Calculated properties

* bare MgO(100) surface, ligand transfer O* + PCl3 → O-PCl2* + Cl*, which hands Cl to a top Mg atom (originally bonded to 5 O), 1.41 nm² cell: ωB97M-V//r2SCAN+rVV10 (remark: not checked against measurements; a higher saddle may lie on the way; the saddle covers only a later part of the step; the saddle may be that of another motion) E(TS) − E(adsorbed state) 0.45 eV, transition state energy with respect to the separated reactants -1.09 eV
* the reaction Ni(Me-amd)2(g) + BH3(g) → Ni(s) + BH2N(C(CH3)(NCH3))(CH3)(g) + HMe-amd(g), HMe-amd: N,N'-dimethylacetamidine, Me-amd: N,N'-dimethylacetamidinate: ωB97M-V with measured sublimation enthalpies (remark: this method missed its lab check) 298 K reaction enthalpy -2.87 eV
* Si4O5N2 with an amorphous structure, reaction Si-O + HBr → Si-Br + H-O of one molecule with one Si-O bond, at one 1.64 Å bond picked as typical, with the attacked Si bonded to 3 O and 1 N, and the leaving O to 2 Si at an angle of 117° to the bond: r2SCAN+rVV10 (remark: a learned potential made the glass) ΔE_ZPE (free gas + empty glass → pre-reactive complex) 0.07 eV, ΔE_ZPE for the reaction (starting from the free gas and the empty glass) 0.15 eV
* •Ga≡N3 defect near the interface of SiO2 on polar-face Al0.25Ga0.75N, 0.6 Å into the Al0.25Ga0.75N from interface 1, the metal face, (0001), of Al0.25Ga0.75N against SiO2, total charge 0, reaction: among the atoms of Ga-H + H′2, a step that breaks Ga-H and H-H and forms Ga-O and H-H: RPBE + transition-state theory with a kT/h prefactor (remark: one path at one site in one model; a more direct path may be much lower; the H2 is bound to the site; not checked against measurements) log10 of the forward rate constant (s⁻¹) from the ZPE-corrected barrier at 125 °C 6.9, log10 of the forward rate constant (s⁻¹) from the ZPE-corrected barrier at 400 °C 9.6
* c-diindium trioxide, Si-on-O substitution (SiO), charge +4, Si relaxed off the site, like an interstitial beside a vacancy: HSE06 (partly with r2SCAN force constants) + T-matrix (remark: not checked against measurements; the defect's scattering is probably a little low; a charged defect's resonance can depend on the cell's size) f_res,min from the phonon scattering phase shifts, sharp or broad resonance 1.5 THz
* fluorinated (110) face of rutile-phase GeO2 carrying 5.6 terminal and 5.6 bridging fluorine atoms per square nanometer, after exchange of 3.7 oxygen atoms per square nanometer for 2 F apiece, 1.07 nm² cell: r2SCAN+rVV10 (remark: a rebuilt layer, which a real surface needn't reach; sensitive to the slab's thickness) d_F-Ge (avg.), added F bound to 1 Ge 1.699 Å
* Si–O bond cleavage in SiF3-OSiH3 (a cluster model of SiO2) by HF in aqueous solution, 4 further explicit waters, etchant at 1 mol/L, associative path: r2SCAN-D4/SMD//B3LYP-D4 (remark: this method missed its lab check; the change with temperature is unreliable) log10 k (Eyring, per bond, k in s⁻¹, 80 °C, 1 M etchant) 8.3
* magnesium and tin co-doped zinc blende GaN, 12.5 at.% Mg and 12.5 at.% Sn on the cation sublattice, stress-free, one quasi-random Ga36Mg6Sn6N48 cell: r2SCAN+rVV10 effective coordination number of nitrogen 3.9, average bond length of N 1.974 Å
* Ru_i in amorphous As2Se3, charge 0, mean over cells' lowest sites: r²SCAN (remark: a learned potential made the glass; the guest binds to a flaw of the glass in some cells) q_Bader(Ru) 0.33 e, total magnetic moment 1 Bohr magnetons
* Ge(100)-(2×1), with one H on each dimer atom, band of the antisymmetric Hf-N stretch of N bonded to two C and Hf (mixed with the rock of CH3 bonded to N; symmetric N-C stretch of CH3 bonded to N; 2 modes per cell) at the reacting site after the step Ge-H* + Hf(NMe2)4 → Ge-Hf(NMe2)3* + HNMe2, 1.3 nm² cell: r2SCAN+rVV10 (remark: not checked against measurements; the product may have lower forms) IR band intensity per simulation cell (electric field along the surface normal) 1.8 km/mol
* sublimation 1/2 Al2(NMe2)4(Me)2(s) → AlC5H15N2(g), molecular crystal, space group P21/c, 4 formula units per primitive cell, hypothetical packing copied from the Ga analogue, an ordered model of a disordered crystal: PBE0-D4//rev-vdW-DF2 (remark: the same calculation in rev-vdW-DF2 missed its lab check on differences between like compounds) enthalpy of sublimation at 298 K 150.1 kJ mol⁻¹
* gas-phase conversion of BCl3 to BCl2OCH2CH3 via protonolysis by CH3CH2OH with release of HCl: CCSD(T)//ωB97X-D3(BJ) ΔH of reaction at 298 K -71.5 kJ mol⁻¹
* clean Si(001)-2×1, band of the antisymmetric Ge-H stretch of GeH2 bonded to Ge (one mode per cell) at the reacting site after the step Ge2H6(g) → Ge2H5* + H* (at neighbouring atoms of two dimers in one row (bare Si and bare Si)), 2.4 nm² cell: rev-vdW-DF2 (remark: not checked against measurements; the product may have lower forms) IR band intensity per simulation cell (electric field along the surface normal) 0.8 km/mol
* isolated Ir adatom on a 1T-SnS2 monolayer: PBEsol (remark: the same calculation in r2SCAN+rVV10 missed its lab check on barriers) lowest-barrier direction's hop activation energy 2.267 eV
* the Σ35 (513)[11-2] symmetric tilt grain boundary in rock-salt HfN: PBEsol + SOC + Landauer transport (remark: the same calculation in r2SCAN missed its lab check on pure metals' clean boundaries) RA product 0.980 fΩ m², mean electron reflectance 52.4 %, Landauer–Büttiker conductance per unit area 0.5341 ×10¹⁵ S/m²
* 4H-carborundum (space group P6_3mc), defect pair of a C antisite on the Si site and a P-on-Si substitution (CSi–PSi), on the quasi-cubic site of Si and the quasi-cubic site of Si, net spin 1 μB at charge 0 and 0 μB at charge -1: HSE06 + one-dimensional multiphonon theory (remark: one charge is never the lowest (negative U); from an extrapolated curve; other routes probably dominate; such values missed their lab check badly, and real capture can be far faster) σp (direct multiphonon, 300 K, q = -1) 4.5e-22 cm², σp (direct multiphonon, 150 K, q = -1) 2.7e-22 cm², σp (direct multiphonon, 450 K, q = -1) 1.7e-21 cm², nonradiative hole capture coefficient at 300 K, direct multiphonon emission, for a centre initially in charge state -1 4.1e-15 cm³/s, Ea(σp) near 300 K, q = -1 before capture 0.06 eV
* a single Ir adatom at a close-packed step of Pt(100): r2SCAN+rVV10 (remark: this method missed its lab check on metal adatoms; the adatom is metastable, as it's lower once it enters or rearranges the surface; the program warned about an electronic state; functionals disagree on its spin) energy change on adsorbing a free atom at the step's foot (negative if bound) -6.286 eV
* In-Ga-Zn oxide (amorphous, 3:2:1 metal atomic ratio), O atom (bonded to 1 In and 2 Ga; 3.98 Å from the defect) at an O vacancy holding one H (charge -1; as H on metal; the missing O was bonded to 1 In, 1 Ga and 1 Zn; nearest metals Zn at 1.9 Å, Ga at 1.9 Å, In at 2.2 Å, Ga at 3.2 Å and In at 3.7 Å): r²SCAN (remark: such values missed their lab check; a learned potential made the glass; metals trap two of the electrons, and in HSE06 such forms are almost never as stable as charge +1) C_Q(¹⁷O) 4.68 MHz, asymmetry parameter of the nuclear quadrupole interaction 0.14
* monoclinic gallium sesquioxide, defect pair of a Fe-on-Ga substitution and a Li-on-Ga substitution (FeGa–LiGa), charge -2, spin 5/2, on the Ga site with 6 O at a mean 2.00 Å and the Ga site with 6 O at a mean 2.00 Å, about C1 symmetry, nucleus: O with 1 Ga at 1.79 Å, 1 Fe at 1.86 Å and 1 Li at 2.06 Å, 1.86 Å from the atom with the most spin: HSE06 smallest-magnitude principal value of the ¹⁷O hyperfine tensor -11.2 MHz, ¹⁷O A-tensor eigenvalue of intermediate magnitude -15.4 MHz, oxygen-17 hyperfine interaction tensor eigenvalue farthest from zero -19.7 MHz, core contribution to the ¹⁷O Fermi contact term 6.14 MHz
* amorphous In-Zn oxide (In:Zn = 1:1), O atom (bonded to 4 In; 3.80 Å from the defect) at interstitial H (charge +1; as a hydroxyl; nearest metals Zn at 2.5 Å, Zn at 2.5 Å, In at 2.7 Å, In at 3.0 Å and In at 3.0 Å): LAK on r2SCAN geometries (remark: such values missed their lab check; a learned potential made the glass) C_Q(¹⁷O) -3.25 MHz
* a free-standing (-111) film of 6 cation layers cut from monoclinic (P21/c) Hf0.5Zr0.5O2, Hf and Zr in alternate planes, with 2 H2O taken up on each face, doped with 1 Si for Hf per 44 Å² cell, dopants in the outermost cation layer at the face with the higher vacuum level before doping: r2SCAN+rVV10 (remark: not checked against measurements; includes a lasting rearrangement of the host) silicon doping energy ΔE for film + SiO2 (α-cristobalite) → doped film + HfO2 (monoclinic) 0.743 eV per Si
* the intermediate in the aqueous cleavage of the Ge-Ge bond of GeH-Ge at a corner of a ten-atom cage cut from germanium and capped with H, as on a (111) face (a cluster model of germanium) by F⁻, 3 further explicit waters, etchant at 1 mol/L, direct path with no adduct; at this point: with the bond broken and a new group on the center: ωB97M-V/SMD//B3LYP-D4 Wiberg bond order between the central Ge and the leaving Ge 0.11, central Ge atomic charge (IAO) 0.50 e, intrinsic atomic orbital (IAO) charge of the departing germanium -0.26 e, Wiberg bond index of the newly formed Ge–F bond 0.40
* hydroxylated monoclinic ZrO2(001), with 7.5 bridging OH per nm², after replacing 1.9 OH per nm² by Br, 1.07 nm² cell: r2SCAN+rVV10 mean Bader charge before modification of surface Zr bonded to 1 Br of the added atoms 2.66 e, mean Bader charge of surface Zr bonded to 1 added Br, after modification 2.64 e, initial mean bond distance to back-bonded O neighbours, intact bonds, for surface Zr that takes up 1 added Br 2.129 Å, mean Zr–O back-bond length after modification, intact back bonds of surface Zr bonded to 1 added Br 2.136 Å
* Si2N2O with an amorphous structure, reaction Si-N + HCl → Si-Cl + H-N of one molecule with one Si-N bond, at one 1.73 Å bond picked for a low transition state, with the attacked Si bonded to 1 O and 3 N, and the leaving N to 3 Si at angles of 93° and 156° to the bond: r2SCAN+rVV10 (remark: not checked against measurements; a learned potential made the glass) energy of the pre-reaction complex relative to the gas-phase molecule and the bare glass 0.26 eV